{"formula": "orthorhombic ordered WS₁.₅Te₀.₅", "sg": "#31", "xc": "rev-vdW-DF2", "electron effective mass m* [m₀]": 0.44}
{"formula": "realgar (arsenic monosulfide)", "case": "shear strain of +5.4% between the [010] and [001] directions", "xc": "rev-vdW-DF2", "electron effective mass m* [m₀]": 0.75}
{"formula": "orthorhombic rubidium trisulfide", "sg": "#36", "case": "-0.5% biaxial strain parallel to (100)", "xc": "GGA-PBE", "electron effective mass m* [m₀]": 0.65}
{"formula": "trigonal PbCdSeTe", "sg": "#156", "xc": "GGA-PBEsol", "remark": "doubtful", "electron effective mass m* [m₀]": 0.34}
{"formula": "MgZnO2", "sg": "P-4m2", "case": "-0.8% biaxial strain in the (110) plane", "xc": "r²SCAN", "electron effective mass m* [m₀]": 0.29}
{"formula": "trigonal ZnCdMg₄O₆", "sg": "#164", "case": "-2% [112̄0] uniaxial strain", "xc": "GGA-PBEsol", "electron effective mass m* [m₀]": 0.38}
{"formula": "monoclinic AlGaInN₃", "sg": "#8", "case": "shear strain of +2.25% between the [001] and [010] directions", "xc": "GGA-PBE", "electron effective mass m* [m₀]": 0.13}
{"formula": "tetragonal ZnLiCsF₄", "sg": "#123", "case": "at p = 4 GPa", "xc": "mBJ", "electron effective mass m* [m₀]": 0.68}
{"formula": "orthorhombic NbTaO₅", "sg": "#26", "case": "-2.25% biaxial strain parallel to (001)", "xc": "r²SCAN", "electron effective mass m* [m₀]": 0.77}
{"formula": "tetragonal HfZrGeSnO₈", "sg": "#82", "xc": "mBJ", "remark": "doubtful", "electron effective mass m* [m₀]": 1.95}
{"formula": "monoclinic CuKH₂O₂", "sg": "#5", "xc": "PBE+U+D3(BJ)", "electron effective mass m* [m₀]": 0.79}
{"formula": "monoclinic VTaO₅", "sg": "#11", "case": "shear strain of +6.75% between the [100] and [010] directions", "xc": "AM05", "remark": "doubtful", "electron effective mass m* [m₀]": 3.73}
{"formula": "K2PtC2", "sg": "P-3m1", "case": "+2% biaxial strain in the (0001) plane, other dimensions held", "xc": "GGA-PBEsol", "remark": "doubtful: the differences between the cells may be largely numerical noise or rounding", "electron effective mass m* [m₀]": 0.23}
{"formula": "rhombohedral nickel(II) carbonate", "sg": "#167", "case": "uniaxially strained by +2% along [112̄0], zero transverse strain", "xc": "GGA-PBEsol", "remark": "doubtful", "electron effective mass m* [m₀]": 6.40}
{"formula": "Cs2ZrF6", "sg": "P-3m1", "xc": "revPBE", "remark": "doubtful", "electron effective mass m* [m₀]": 3.94}
{"formula": "α-LiH2N", "sg": "I-4", "xc": "GGA-PBEsol", "electron effective mass m* [m₀]": 0.55}
{"formula": "monoclinic AlGa₃In₂P₆", "sg": "#8", "case": "+0.8% biaxial strain parallel to (100)", "xc": "GGA-PBEsol", "electron effective mass m* [m₀]": 0.15}
{"formula": "InAlO3", "sg": "C2/m", "case": "+1.5% uniaxial strain along [001]", "xc": "WC", "electron effective mass m* [m₀]": 0.28}
{"formula": "SnPbO₂", "case": "two-dimensional crystal, both in-plane lattice constants changed by +3.2%", "xc": "GGA-PBE", "electron effective mass m* [m₀]": 0.54}
{"formula": "GeSi2O6", "sg": "C2", "case": "+1% biaxial strain in the (001) plane", "xc": "r²SCAN", "electron effective mass m* [m₀]": 0.52}
{"formula": "orthorhombic BTO", "sg": "#20", "case": "+0.5% [001] uniaxial strain", "xc": "WC", "electron effective mass m* [m₀]": 0.83, "observed": "unstrained BaTiO3 (phase not stated): electron mass 10 m_e (smallest effective mass, slightly oxygen-deficient)"}
{"formula": "orthorhombic ordered Zr₀.₅Hf₀.₅O₂", "sg": "#59", "case": "cell parameters taken from ZrTiO₄", "xc": "LDA", "electron effective mass m* [m₀]": 0.84}
{"formula": "CaZn3O4", "sg": "Amm2", "case": "+2% biaxial strain in the (010) plane, other dimensions held", "xc": "GGA-PBEsol", "electron effective mass m* [m₀]": 0.22}
{"formula": "Pb8S3Se5", "sg": "Pm", "case": "+0.8% biaxial strain in the (001) plane", "xc": "mBJ", "remark": "doubtful", "electron effective mass m* [m₀]": 0.23}
{"formula": "trigonal Hf₂GeSiO₈", "sg": "#156", "xc": "GGA-PBEsol", "electron effective mass m* [m₀]": 0.60}
{"formula": "monoclinic ordered Ge₀.₅Si₀.₅O₂", "sg": "#5", "case": "+1.2% [100] uniaxial strain", "xc": "optB88-vdW", "electron effective mass m* [m₀]": 1.47}
{"formula": "monoclinic AlB₂N₃", "sg": "#8", "case": "-2.4% biaxial strain parallel to (001)", "xc": "MS2", "electron effective mass m* [m₀]": 0.88}
{"formula": "tetragonal AgLiCs₂Cl₄", "sg": "#99", "xc": "PW91", "electron effective mass m* [m₀]": 0.39}
{"formula": "triclinic NbTaY₃La₃S₁₄", "sg": "#1", "xc": "GGA-PBEsol", "remark": "doubtful", "electron effective mass m* [m₀]": 1.37}
{"formula": "orthorhombic Ti₂ZrHfO₈", "sg": "#44", "case": "+0.8% biaxial strain parallel to (001)", "xc": "GGA-PBEsol", "remark": "doubtful", "electron effective mass m* [m₀]": 1.27}
{"formula": "trigonal HfSi₃C₄", "sg": "#156", "xc": "r2SCAN+SOC", "electron effective mass m* [m₀]": 0.75}
{"formula": "orthorhombic Cu₂CsI₃", "sg": "#63", "case": "under biaxial strain of +2.25% in the (010) plane, other dimensions fixed", "xc": "GGA-PBEsol", "electron effective mass m* [m₀]": 0.25}